DFT results

formula & space group & theory & result & experimental value \\
\hline
NaDyTi2O6 & R3 & DFT (PBEsol) & density 5.63 g/cm³ & - \\
Nb₂K₂Si₃O₁₂ & No. 198 & r2SCAN meta-GGA & density 3.42 g/cm³; energy above competing phases 15 meV/atom; cohesive energy 6.20 eV/atom & - \\
TiO(SeO4) & Pnma & r2SCAN+rVV10 & density 3.82 g/cm³; energy above competing phases 43 meV/atom; cohesive energy 4.89 eV/atom & - \\
TeSe₅ & No. 3 & optB86b-vdW & density 5.46 g/cm³; energy above competing phases 10 meV/atom & - \\
CuYTe₂ & No. 11 & r2SCAN+rVV10 & density 6.17 g/cm³; cohesive energy 4.41 eV/atom & - \\
Y3ThIrI5 & Cm & r2SCAN+rVV10 & density 6.43 g/cm³; cohesive energy 4.72 eV/atom; states at Fermi level 0.214 per eV per atom & - \\
ZnN₂O₆ & No. 148 & r2SCAN+rVV10 & density 3.19 g/cm³; energy above competing phases -106 meV/atom; cohesive energy 3.79 eV/atom & - \\
PdCs₃ClF₄ & No. 63 & r2SCAN+rVV10 & density 4.17 g/cm³; energy above competing phases 30 meV/atom; cohesive energy 3.66 eV/atom & - \\
Pd₃Y₄La & No. 123 & r2SCAN meta-GGA & density 6.75 g/cm³; energy above competing phases 52 meV/atom; cohesive energy 4.73 eV/atom; states at Fermi level 0.75 per eV per atom & - \\
MoSeS & No. 8 & r2SCAN+rVV10 & density 5.92 g/cm³; energy above competing phases 3 meV/atom; cohesive energy 4.80 eV/atom & - \\
ThRhSb & P63mc & r2SCAN meta-GGA & density 10.62 g/cm³; energy above competing phases 86 meV/atom; cohesive energy 5.71 eV/atom; states at Fermi level 0.18 per eV per atom & - \\
CsCl-type MgRh & Pm-3m & r2SCAN meta-GGA & density 7.13 g/cm³; energy above competing phases -60 meV/atom; states at Fermi level 0.45 per eV per atom & - \\
VO₃H & No. 9 & r2SCAN+rVV10 & density 3.48 g/cm³; energy above competing phases 29 meV/atom; cohesive energy 5.21 eV/atom & - \\
RbBa2I4Cl & I4/mcm & r2SCAN+rVV10 & density 4.64 g/cm³; cohesive energy 3.68 eV/atom & - \\
NbTi₄C₄N & No. 44 & r2SCAN meta-GGA & density 5.62 g/cm³; energy above competing phases 3 meV/atom; cohesive energy 7.18 eV/atom; states at Fermi level 0.25 per eV per atom & - \\
TiZrBa₂O₆ & No. 38 & r2SCAN meta-GGA & density 6.01 g/cm³; energy above competing phases 4 meV/atom; cohesive energy 6.65 eV/atom & - \\
In₂MgPb₄O₈ & No. 2 & r2SCAN meta-GGA & density 8.13 g/cm³; energy above competing phases 140 meV/atom; cohesive energy 4.24 eV/atom & - \\
W₃NaSe₉ & No. 1 & r2SCAN+rVV10 & density 6.86 g/cm³; energy above competing phases 70 meV/atom; cohesive energy 4.41 eV/atom; states at Fermi level 0.07 per eV per atom & - \\
Bi₂Pd₂Cs & No. 139 & r2SCAN+rVV10 & density 8.41 g/cm³; energy above competing phases 73 meV/atom; cohesive energy 3.28 eV/atom; states at Fermi level 0.57 per eV per atom & - \\
NaHSe & No. 11 & r2SCAN+rVV10 & density 3.03 g/cm³; energy above competing phases -46 meV/atom; cohesive energy 2.76 eV/atom & - \\
Na7(HPO4)2(PO4) & Pmn21 & r2SCAN meta-GGA & density 2.37 g/cm³; cohesive energy 4.55 eV/atom & - \\
PaB₁₂ & No. 225 & r2SCAN meta-GGA & density 5.69 g/cm³; energy above competing phases -58 meV/atom; cohesive energy 6.51 eV/atom; states at Fermi level 0.28 per eV per atom & - \\
Sr2SnN & Cmcm & rev-vdW-DF2 & density 5.04 g/cm³; energy above competing phases 42 meV/atom; states at Fermi level 0.25 per eV per atom & - \\
MoO₃ & No. 167 & r2SCAN meta-GGA & density 4.69 g/cm³; energy above competing phases 108 meV/atom & MoO3 (orthorhombic, Pnma): density 4.69 g/cm³ \\